Simulation summary

Experimentally, MnZn3 (α) has an ordered moment of 2.5 μB (for Mn, neutron diffraction). tetragonal MnZn₃ (P4/mmm, #123) was studied in DFT-PBEsol, where its density of states within about 0.4 eV of the Fermi energy equals 0.417 states/eV per atom and its highest spin moment of any atom equals 2.571 Bohr magnetons.
monoclinic Sn₆C₅ (C2/m, #12) was studied in DFT-PBEsol, where its a equals 5.909 angstrom, its b-axis lattice constant equals 10.07 angstrom, its length of lattice vector c equals 5.913 angstrom, its ρ_calc equals 7.790 g/cm3, its avg. NN distance r_NN equals 2.345 angstrom and its angle β between the conventional lattice vectors a and c equals 110.6 degrees.
Within PET-OMat-S (machine-learned potential), monoclinic MgAlPO₅ (P2₁/c, #14) is found to have a lowest q = 0 optical phonon frequency ν_opt (minus sign if imaginary) of 82.24 cm^-1.
Within DFT-r2SCAN, rhombohedral Pb₂Si₃C₃Sn₂ (R3m, #160) is found to have a density of states within about 0.2 eV of the Fermi energy of 0.302 states/eV per atom.
tetragonal AlSi₂NbO₈ (I4̄m2, #119) was studied in MACE-MPA-0+D3(BJ) (machine-learned potential), where its lowest q = 0 optical phonon frequency ν_opt (minus sign if imaginary) equals 53.70 cm^-1.
Within PBE+D3(BJ), hexagonal TaNbW₂S₄Se₄ (P6̄m2, #187) is found to have a lowest q = 0 optical phonon frequency ν_opt (minus sign if imaginary) of 15.37 cm^-1.
Within DFT-PBE, orthorhombic HfZrTi₂O₈ (Pmm2, #25) (remark: doubtful: it includes the strain energy of another functional's geometry) is found to have a ΔE_f of -3.26 eV per atom.
Within DFT-PBEsol, monoclinic InAl₃PAs₃ (Pm, #6) is found to have a direction-averaged hole mass m_h (harmonic mean) of 0.230 m_0.